Computed values

Calculations on Zr2HfSiC4 (P3m1) (pressure: 5 GPa) with TASK yield a me* of 0.53 m0.
With DFT (PBEsol), we obtain for CoCd6 (R-3) a volumetric mass density of 9.424 g/cm3, a mean nearest-neighbour distance of 2.809 angstrom, an a of 7.848 angstrom, a lattice constant c of 7.268 angstrom and a mean bond length between the Co site and its 12 nearest neighbours of 2.924 angstrom.
With DFT (PBEsol), we obtain for V2OF5 (C2) (under biaxial strain of -3.6% in the (001) plane) a magnetic moment of 0.38 μB/atom.
With MS0, we obtain for ZrAg2Sr2Se4S (Cm) a volume of 25.0 Å³/atom.